{"formula": "W₂CuAl₅", "sg": "P4/mmm", "xc": "GGA-PBE", "electronic DOS in a window of about ±0.2 eV centered on the Fermi energy [states/eV per atom]": 0.123}
{"formula": "thallium metal", "sg": "Im3̄m", "xc": "GGA-PBE", "remark": "doubtful", "electronic DOS in a window of about ±0.2 eV centered on the Fermi energy [states/eV per atom]": 0.481}
{"formula": "MnCo₆Pt", "sg": "P4/mmm", "case": "biaxial ε∥ = +0.75%, (100) plane", "xc": "PBE+rVV10L", "electronic DOS in a window of about ±0.2 eV centered on the Fermi energy [states/eV per atom]": 1.592, "spin polarization near the Fermi level [%]": -21.94, "highest spin moment of any atom [Bohr magnetons]": 1.854}
{"formula": "IrPt₂PdSi₄", "sg": "Pm", "xc": "LAK", "electronic DOS in a window of about ±0.2 eV centered on the Fermi energy [states/eV per atom]": 0.220}
{"formula": "PtHg4", "sg": "Im-3m", "xc": "RPBE", "electronic DOS in a window of about ±0.2 eV centered on the Fermi energy [states/eV per atom]": 0.182}
{"formula": "Th2Au", "sg": "I4/mcm", "xc": "optB86b-vdW", "electronic DOS in a window of about ±0.2 eV centered on the Fermi energy [states/eV per atom]": 1.276}
{"formula": "ZrTiN2", "sg": "P-6m2", "xc": "AM05", "electronic DOS in a window of about ±0.2 eV centered on the Fermi energy [states/eV per atom]": 0.274}
{"formula": "RbKCu₂", "sg": "Fm3̄m", "case": "at 2 GPa", "xc": "GGA-PBE", "electronic DOS in a window of about ±0.2 eV centered on the Fermi energy [states/eV per atom]": 0.105}
{"formula": "Ta₂GeC", "sg": "P4̄m2", "xc": "SCAN", "electronic DOS in a window of about ±0.2 eV centered on the Fermi energy [states/eV per atom]": 0.568, "average Fermi velocity [10⁵ m/s]": 3.183}
{"formula": "CuRuRhNiAl4", "sg": "Pmm2", "case": "+1.5% shear strain between [100] and [010]", "xc": "LDA", "electronic DOS in a window of about ±0.2 eV centered on the Fermi energy [states/eV per atom]": 0.461}
{"formula": "CoNi₂Cu", "sg": "Cmmm", "xc": "LDA", "electronic DOS in a window of about ±0.2 eV centered on the Fermi energy [states/eV per atom]": 1.347, "average Fermi velocity [10⁵ m/s]": 2.200, "spin polarization near the Fermi level [%]": -72.42, "highest spin moment of any atom [Bohr magnetons]": 1.593}
{"formula": "molybdenum mononitride", "sg": "P6₃/mmc", "xc": "AM05", "electronic DOS in a window of about ±0.2 eV centered on the Fermi energy [states/eV per atom]": 0.371}
{"formula": "Ni₂PAs", "sg": "C2/m", "case": "+2.4% biaxial strain in (100), no Poisson relaxation", "xc": "r²SCAN", "electronic DOS in a window of about ±0.2 eV centered on the Fermi energy [states/eV per atom]": 0.436}
{"formula": "MnCoPdNi", "sg": "Pmmm", "xc": "GGA-PBE", "electronic DOS in a window of about ±0.2 eV centered on the Fermi energy [states/eV per atom]": 1.100, "average Fermi velocity [10⁵ m/s]": 2.598, "spin polarization near the Fermi level [%]": -31.90, "highest spin moment of any atom [Bohr magnetons]": 3.278}
{"formula": "molybdenum monoboride", "sg": "I4₁/amd", "xc": "LDA", "remark": "doubtful: the average over energy may be far from the value at the Fermi level itself, and can even change the other way", "electronic DOS in a window of about ±0.2 eV centered on the Fermi energy [states/eV per atom]": 0.323}
{"formula": "WMo₂", "sg": "C2/m", "case": "biaxial ε∥ = -2%, (001) plane", "xc": "GGA-PBE", "electronic DOS in a window of about ±0.2 eV centered on the Fermi energy [states/eV per atom]": 0.541}
{"formula": "NbWS₄", "sg": "P6̄m2", "case": "biaxial ε∥ = +1.6%, (0001) plane", "xc": "LDA", "electronic DOS in a window of about ±0.2 eV centered on the Fermi energy [states/eV per atom]": 0.449}
{"formula": "MnFe₃Ni₄", "sg": "P2/m", "case": "biaxial ε∥ = +1.5%, (001) plane", "xc": "LDA (VWN)", "electronic DOS in a window of about ±0.2 eV centered on the Fermi energy [states/eV per atom]": 1.031, "spin polarization near the Fermi level [%]": 14.12, "highest spin moment of any atom [Bohr magnetons]": 2.482}
{"formula": "Pd₂Ni₂GeSi₃", "sg": "Pm", "case": "biaxial ε∥ = +1.5%, (001) plane", "xc": "r²SCAN", "electronic DOS in a window of about ±0.2 eV centered on the Fermi energy [states/eV per atom]": 0.288}
{"formula": "PtCoNiAl", "sg": "P4mm", "case": "fixed TiCoNiAl cell", "xc": "GGA-PBE", "electronic DOS in a window of about ±0.2 eV centered on the Fermi energy [states/eV per atom]": 1.059, "average Fermi velocity [10⁵ m/s]": 1.915, "spin polarization near the Fermi level [%]": -52.17, "highest spin moment of any atom [Bohr magnetons]": 1.332, "polarization-averaged intraband plasma energy [eV]": 3.789, "basal-plane Drude plasma energy ħω_p [eV]": 4.121}
{"formula": "Sn₂FeNbO₆", "sg": "P4/mmm", "xc": "LDA", "electronic DOS in a window of about ±0.2 eV centered on the Fermi energy [states/eV per atom]": 0.340, "spin polarization near the Fermi level [%]": -62.06, "highest spin moment of any atom [Bohr magnetons]": 2.136}
{"formula": "Ti₂CoCu", "sg": "P4/mmm", "case": "uniaxially strained by +2% along [100], zero transverse strain", "xc": "GGA-PBEsol", "electronic DOS in a window of about ±0.2 eV centered on the Fermi energy [states/eV per atom]": 1.173, "average Fermi velocity [10⁵ m/s]": 2.661, "strain energy per atom [meV atom⁻¹]": 2.511, "uniaxial stress (tension positive) [GPa]": 4.738}
{"formula": "Au₂AgSn", "sg": "P6̄m2", "xc": "LDA", "electronic DOS in a window of about ±0.2 eV centered on the Fermi energy [states/eV per atom]": 0.469, "average Fermi velocity [10⁵ m/s]": 8.135}
{"formula": "Nb₂CrN₃", "sg": "Immm", "xc": "LDA", "electronic DOS in a window of about ±0.2 eV centered on the Fermi energy [states/eV per atom]": 0.621, "spin polarization near the Fermi level [%]": 35.34, "highest spin moment of any atom [Bohr magnetons]": 2.200}